Calculated properties

Li3HS (space group P63/mmc) was studied in PBE, where its computed minimum direct energy gap equals 3.83 eV.
Within HSE06, TlLiSe₂ (space group I4̄2d) is found to have a computed minimum direct energy gap of 1.67 eV.
CaBa₃Se₄ (space group P3̄m1) was studied in PBE, where its computed minimum direct energy gap equals 1.68 eV.
Within r2SCAN+U, RhNiSr₂O₆ (space group R3̄) is found to have a computed minimum direct energy gap of 0.64 eV.
Within HSE06, Ca₂BN₂Br (space group R3̄m) is found to have a computed minimum direct energy gap of 4.48 eV, a density of 2.95 g/cm^3 and an energy relative to competing phases of -42 meV per atom.
Within HSE06, beta-indium triiodide is found to have a computed minimum direct energy gap of 3.06 eV.
Within r2SCAN+U, AlFeF₅ (space group Immm) is found to have a computed minimum direct energy gap of 3.81 eV.
Within r2SCAN, Fe₃Ca₂O₈ (space group P1̄) is found to have a computed minimum direct energy gap of 0.82 eV.
Gd₃Tl₂Rb₃O₈ (space group R3m) was studied in PBE, where its computed minimum direct energy gap equals 0.80 eV.
half-Heusler BiRhHf was studied in HSE06, where its computed minimum direct energy gap equals 0.84 eV.
lithium aluminum disulfide (space group P4₁2₁2) was studied in HSE06, where its computed minimum direct energy gap equals 4.99 eV.
ReMoCl₇ (space group P2₁/c) was studied in r2SCAN+U+rVV10, where its computed minimum direct energy gap equals 1.56 eV.